Simulation summary

SrBe₂As₂ [Pnma] / r2SCAN / bulk modulus B0: 72 GPa
Sc₂Ga₄O₉ [C2/m] / HSE06 / computed minimum direct band gap: 4.75 eV / computed band gap in the presence of spin-orbit coupling: 4.75 eV
AgBOS [P2₁] / HSE06 / computed band gap Eg: 2.41 eV
orthorhombic AgAlO₂, (210) facet / r2SCAN / surface energy σ: 1.30 J m⁻²
Ti₅N₄ [I4/m], (310) facet / PBEsol / surface energy σ: 1.81 J m⁻²
Cr2Ti2O7 [P-1] / r2SCAN+U / magnetic moment: 0.00 μB per atom
Mg₂HfGe₅Se₁₂ [P312] / r2SCAN / magnetic moment: 0.00 μB per atom
Cs₂Mn₂ZnAlAs₄ [C222], (010) facet / r2SCAN / electron work function: 1.34 eV
MnRuRh₂GaSi [P3m1] / r2SCAN / ΔEf: -0.67 eV atom⁻¹
Ba₂Sr₂Hf₃Nb₄O₁₅ [P2₁/c], (100) facet / r2SCAN / surface energy σ: 1.07 J m⁻²
Ba₁₂Br₅F₁₉ [P6̄2m] / r2SCAN / hole self-trapping energy: 0.96 eV / single-particle level of the hole polaron measured from the VBM: 2.98 eV
Na₂PbSn(SO₄)₃ [P2₁3] / r2SCAN / G-modulus: 20 GPa / Young's modulus: 51 GPa